S5Se3Sn3W (space group Cm, no. 8) by HSE03 => density of states within about 0.4 eV of the Fermi level 0.348 states/eV per atom
3C-CSi (space group F-43m, no. 216), point defect Li_Si, 1/27 substitution by r2SCAN+D3(BJ) => substitution energy 5.5 eV
CdTiTeO6 (space group P312), (11-20) surface, 7.7 Å film by r2SCAN+D3(BJ)-ATM => electron affinity 5.3 eV
rhombohedral AlBiO3, point defect Zr_Al, 1/8 substitution by GGA-PBEsol => substitution energy 0.6 eV